Simulation summary

compound; space group; system; method; Mössbauer quadrupole splitting of gold [mm/s]; electric field gradient (EFG) Vzz at gold nuclei [×10²¹ V/m²]; gold electric field gradient (EFG) asymmetry parameter
Ag3AuPd2; Cmmm, #65; 197Au Mössbauer spectroscopy; r2SCAN meta-GGA; 0.95; 8.98; 0.02